Si₂Ge≡Ge• centre near the SiO2/relaxed Si0.5Ge0.5(001) interface, 0.5 Å into the Si0.5Ge0.5 from interface 2, total charge 0, reaction: Ge-H + HCl → Ge-Cl + H2 | r²SCAN + transition-state theory with a kT/h prefactor (remark: one path at one site in one model; the start differs between HSE06 and r2SCAN; not checked against measurements) | log10(kf/s⁻¹) with zero-point energy correction at 125 °C 5.7 | log10(kf/s⁻¹) with zero-point energy correction at 400 °C 8.9
regular Si-O bond near the SiO2/Si(001) interface, 0.7 Å into the amorphous SiO2 from interface 1, total charge 0, reaction: among the atoms of Si-O + HCl, a step that breaks Cl-H and forms Si-Cl and O-H | HSE06 + transition-state theory with a kT/h prefactor (remark: one path at one site in one model; a more direct path may be much lower; not checked against measurements) | log10(kf/s⁻¹) with zero-point energy correction at 125 °C -9.0 | log10(kf/s⁻¹) with zero-point energy correction at 400 °C 0.2 | log10 of the backward rate constant in s⁻¹, including ZPE correction, at 125 °C 10.8 | log10 of the backward rate constant in s⁻¹, including ZPE correction, at 400 °C 11.9
O vacancy close to the Ge(001)/SiO2 interface, 0.5 Å into the amorphous SiO2 from interface 1, total charge 0, reaction: Si-Ge + H2O → Si-OH + H-Ge | r²SCAN+rVV10 + transition-state theory with a kT/h prefactor (remark: one path at one site in one model; may include a change elsewhere in the stack; more than one step, with one saddle converged; not checked against measurements) | log10(kf/s⁻¹) with zero-point energy correction at 125 °C 0.6 | log10(kf/s⁻¹) with zero-point energy correction at 400 °C 5.8 | log10 of the backward rate constant in s⁻¹, including ZPE correction, at 125 °C -4.1 | log10 of the backward rate constant in s⁻¹, including ZPE correction, at 400 °C 3.1